Simulation summary

VMn$_3$Te$_8$ (R$\bar{3}$m, no. 166) / HSE06 / magnetic moment per atom 0.89 μ_B/atom
Ti$_4$CoSe$_8$ (C2/m, no. 12) / AM05 / magnetic moment per atom 0.11 μ_B/atom
Nd$_2$Ru$_2$Al (Immm, no. 71), at 5 gigapascals / PBEsol / magnetic moment per atom 1.24 μ_B/atom
VFePd$_4$ (Cmmm, no. 65) / LDA (remark: doubtful) / magnetic moment per atom 0.00 μ_B/atom
Pu$_2$Pt$_2$In (P4/mbm, no. 127) / LDA (remark: not the ground state) / magnetic moment per atom 2.00 μ_B/atom
Co$_5$AlCu (I4mm, no. 107), +1.6% isotropic strain within the (001) plane / HSE06 (remark: doubtful: the cell isn't fully relaxed) / magnetic moment per atom 1.34 μ_B/atom
MnPt$_2$Al (Cmmm, no. 65) / PBEsol+SOC (remark: not the ground state) / magnetic moment per atom 1.01 μ_B/atom
CrFe$_3$ (R$\bar{3}$m, no. 166) / PBEsol / magnetic moment per atom 1.37 μ_B/atom
PtCuF$_4$ (Immm, no. 71), -1.5% strain applied along the [100] axis / r2SCAN / magnetic moment per atom 0.10 μ_B/atom
V$_5$Te$_4$ (I4/m, no. 87), at 3 gigapascals / HSE06 (remark: doubtful) / magnetic moment per atom 1.00 μ_B/atom
MnAl (Pm-3m), +1% biaxial strain in the (110) plane, other dimensions held / r2SCAN / magnetic moment per atom 1.62 μ_B/atom
rhombohedral YMn3Al3GaO12 (R-3), FM configuration / HSE06 / magnetic moment per atom 0.60 μ_B/atom